| Crystal | Space group | Functional | Calculated bandgap energy [eV] |
|---|---|---|---|
| HgGaF4 | P-1, No. 2 | HSE | 4.32 |
| NbCoP2 | P6_3/mmc, No. 194 | r²SCAN | 0.00 |
| CsSn2I4Br | I4/mcm, No. 140 | r²SCAN+rVV10 | 2.10 |
| TaOI2 | C2/m | HSE | 1.70 |